Calculations on a freestanding sheet of MnSeF in P3m1 (1 monolayer) with r2SCAN+rVV10 yield a magnetic moment of 1.33 μ_B/atom.

With HSE06 hybrid DFT, we obtain for InRuO<sub>4</sub> in P2/c (remark: not the ground state) a magnetic moment of 0.50 μ_B/atom.

Calculations on the (110) surface of CoTi<sub>2</sub> in I4/mmm (slab thickness = 10.4 Å) with BLYP yield a magnetic moment of 0.03 μ_B/atom.

With DFT (PBEsol), we obtain for the (110) surface of Y2CoZn in P4/mmm (9.6 Å film) a magnetic moment of 0.00 μ_B/atom.